hybrid DFT (HSE06) run on ZnAlAsSe in R3m finished: computed smallest direct band-gap energy E_g,dir = 2.42 eV, computed electronic band gap E_g with SOC included = 2.31 eV
RPBE run on Pt4Cu5 in I4/mmm, (301) surface, slab: large finished: adsorption energy of atomic carbon at the GGA-RPBE level = 2.034 eV, E_ads of CH3 (RPBE) = 0.65 eV, RPBE adsorption energy of C relative to that of CH3 = 1.38 eV
DFT (r2SCAN) run on V4Mo3Al in P4/mmm finished: bulk modulus K = 213 GPa
DFT (r2SCAN) run on Ho5Ni2Bi in I4/mcm finished: bulk modulus K = 65 GPa
r²SCAN+rVV10 run on Rb4OI2 in I4/mmm finished: E_f = -1.5 eV per atom
DFT (r2SCAN) run on (210)-oriented WFeB surface in Pnma finished: O adsorption energy (r2SCAN) = -1.25 eV
r²SCAN+U run on Li3Mn2(P2O7)2 in P1 finished: site magnetic moment (max.) = 4.16 μB, J_s = 0.39 T, energetic preference for ferromagnetism over the lowest-lying alternative ordering = 1 meV per magnetic atom
r²SCAN+rVV10 run on vacancy-ordered double perovskite Tl2ZrCl6 in Fm-3m finished: computed band gap = 3.8 eV
DFT (r2SCAN) run on (101)-oriented GdB2O4F surface in P21/c finished: surface energy σ = 0.9 J m-2
DFT (r2SCAN) run on Rb2Ti4O9 in C2/m finished: calculated density = 4.02 g cm⁻³, signed distance to the hull of all other phases (positive above) = -7 meV atom⁻¹, E_coh = 6.15 eV per atom
hybrid DFT (HSE06) run on Ba7MgW8N24 in P1 finished: magnetic moment = 0.0 μB/atom
DFT (r2SCAN) run on K2BaBi3O9 in P-3m1 finished: E_f = -1.5 eV per atom
DFT (r2SCAN) run on Ce4Si3S12 in R3c finished: computed band gap = 0.8 eV; vs measured: band gap = 2.38 eV (trigonal)
DFT (r2SCAN) run on ZrCoCu in Imma, (211) surface finished: surface energy σ = 2.0 J m-2
DFT (r2SCAN) run on Pd15PtSn4 in P4/mmm finished: calculated density = 11.91 g cm⁻³, signed distance to the hull of all other phases (positive above) = 14 meV atom⁻¹, E_coh = 4.41 eV per atom, density of states at the Fermi energy = 0.36 per eV per atom
DFT (r2SCAN) run on (101)-oriented CaLa4N4 surface in I4/m finished: work function = 2.5 eV
hybrid DFT (HSE06) run on PdGa2 in Fm-3m finished: computed band gap = 0.0 eV
r²SCAN+U run on (100)-oriented Sr2CoNbO6 surface in Fm-3m, non-spin-polarized finished: surface energy σ = 1.4 J m-2
DFT (r2SCAN) run on W2O5 in P2/m finished: modulus of rigidity = 101 GPa, elastic modulus (E) = 261 GPa
r²SCAN+rVV10 run on AgCd2GaS4 in I-42m, (102) surface finished: IP = 6.0 eV
OFR2 run on Zr4CN3 in R-3m finished: E_f = -1.7 eV per atom
HSE06 with spin-orbit coupling where it matters, over all directions run on PrBi7Zr6O24 in P1 (remark: without spin-orbit coupling) finished: electron effective mass m* = 0.67 m₀
r²SCANh run on SrZrN2 in R-3m finished: E_f = -1.6 eV per atom
r²SCAN+rVV10 run on Ca5Ge3O11 in P-1 finished: bulk modulus K = 78 GPa